When bulk KCl (NaCl type, Fm-3m) is measured, the band gap is 8.5 eV. Within PBE0@PBE, B2 potassium chloride(110) surface (7.9 Å thick film) is found to have a calculated minimum direct band gap of 6.161 eV.
Within r2SCAN+rVV10, ZrSe3 (space group P21/m) is found to have a calculated minimum direct band gap of 0.884 eV.
Within PBEsol+D3, a free-standing 2D crystal of BiI6Sb (space group R3) (1 layer thick) is found to have a calculated minimum direct band gap of 2.453 eV.
Measurements on bulk PbS (rocksalt, Fm-3m) find a smallest direct gap of 0.41 eV (300 K, direct). Within optB86b-vdW, the (110) surface of galena (lead sulfide) (space group Fm-3m) (18.8 Å thick film) (remark: doubtful: the gap is so narrow that the bands may be crossed or inverted) is found to have a calculated minimum direct band gap of 0.054 eV.
Within LDA, a (110) thin film of BC2P (thickness ≈ 11 Å, indexed as {112} in the underlying tetragonal cell, Ga substituted for the outermost B) is found to have a calculated minimum direct band gap of 0.937 eV.
As measured, bulk WS2 (P63/mmc) has a smallest direct gap of 2.0 eV (300 K, A exciton transition energy, exciton binding not added). Within LDA, a free-standing 2D crystal of 2H-tungsten disulfide (2-layer) is found to have a calculated minimum direct band gap of 1.952 eV.
BaPbSSe(11-20) surface (space group R3m) (9.0 Å thick film) was studied in WC, where its calculated minimum direct band gap equals 2.150 eV.
Within PBE+D3(BJ), Cd4S2Se3Zn(100) surface (space group Imm2) (8.3 Å thick film) is found to have a calculated minimum direct band gap of 1.652 eV.
Experimentally, bulk Ga0.5In0.5P (alloy, F-43m) has a band gap of 1.9 eV (298 K, direct, random alloy (disordered Ga/In)). Within HSE06@PBE, GaInP2(100) surface (space group Pmn2_1) (6.0 Å thick film) is found to have a calculated minimum direct band gap of 1.174 eV.
Measurements on bulk AlP (phase not stated) find a smallest direct gap of 3.62 eV (77 K). The (10-10) surface of wurtzite AlP (space group P63mc) (13.3 Å film) was studied in HSE06@PBE, where its calculated minimum direct band gap equals 2.709 eV.
Within LDA, AlIn2Sb3(11-20) surface (space group P3m1) (9.0 Å thick film) is found to have a calculated minimum direct band gap of 1.059 eV.
AgTeTl(010) surface (space group Pnma) (4.9 Å thick film) was studied in HSE06@PBE (remark: doubtful: the cells may differ in a second way, such as a distortion that only some of them made, so their differences needn't come from the stated change), where its calculated minimum direct band gap equals 1.103 eV.
Experiment gives bulk Ga2O3 (β, C2/m) a smallest direct gap of 4.9 eV (ARPES). The (100) surface of β-Ga2O3 (space group C2/m) (6.1 Å film) was studied in PBE0@PBE, where its calculated minimum direct band gap equals 4.457 eV.
The (100) surface of neighborite (sodium magnesium fluoride) (8.2 Å thick film) was studied in r2SCAN, where its calculated minimum direct band gap equals 6.750 eV.
Within r2SCAN, the (100) surface of Si3CSn2 (space group Imm2) (11.2 Å film) is found to have a calculated minimum direct band gap of 0.208 eV.
Experiment gives bulk TlI (Cmcm) a band gap of 2.79 eV. Within rev-vdW-DF2, a free-standing 2D crystal of orthorhombic thallium iodide (1 layer thick) is found to have a calculated minimum direct band gap of 2.717 eV.
Within PBE, zinc blende tin carbide(110) surface (space group F-43m) (H-terminated 5.4 Å slab) is found to have a calculated minimum direct band gap of 2.472 eV.
Within PW91, CdTe2Zn(110) surface (space group I-42d) (4.5 Å thick film) is found to have a calculated minimum direct band gap of 2.159 eV.
In the lab, bulk InP (F-43m) shows a band gap of 1.35 eV (300 K). Within HSE06@PBE, the (110) surface of InP (indium phosphide) (12.6 Å thick film) is found to have a calculated minimum direct band gap of 1.570 eV.
Within HSEsol, As2Br2HfTi (space group Pm) is found to have a calculated minimum direct band gap of 1.669 eV.
AlGaN2 (space group R3m) was studied in HSE06, where its calculated minimum direct band gap equals 4.009 eV.
A free-standing 2D crystal of PtS3SeSn (space group Pm) (2-layer) was studied in HSE06@PBE, where its calculated minimum direct band gap equals 1.840 eV.
Within PBE+D3(BJ), a free-standing 2D crystal of Pt2Se6Sn (space group C2/m) (1 layer thick) is found to have a calculated minimum direct band gap of 1.312 eV.
Within r2SCAN, AsGa4P2Sb(11-20) surface (space group R3m) (6.1 Å thick film) is found to have a calculated minimum direct band gap of 0.551 eV.